DFT results

[r²SCAN+rVV10] α-cristobalite SiO2(101) with 4.9 single silanols per nm², surface O atom (bonded to H and Si, and to Hf of the adsorbate; level with the adsorbate-free surface's top heavy atom) beside the adsorbed product of the step O-HfCl3* + glycol → O-HfCl2(OCH2CH2OH)* + HCl (earlier: HfCl4 binds at O-H and loses Cl as HCl), coverage 0.61 per nm² (remark: the product may have lower forms): bond length O-H = 0.97 Å, bond length O-Si = 1.68 Å, bond length O-Hf (to the adsorbate) = 2.35 Å